With B2GP-PLYP-D3(BJ)//ωB97X-D3(BJ), we obtain for the gas-phase EI fragmentation WF₅(NiPr₂) + e⁻ → [WF₄(NiPr₂)]⁺ + F + 2e⁻ (remark: not checked against measurements) a thermochemical onset at 0 K of 11.67 eV.
With CCSD(T)//ωB97X-D3(BJ), we obtain for the gas-phase dissociative ionization e⁻ + Mo(NtBu)Me → Mo(NtBu)⁺ + CH3 + 2 e⁻ (remark: not checked against measurements; some of this molecule's thresholds have a large triples correction) a thermochemical onset at 0 K of 8.79 eV.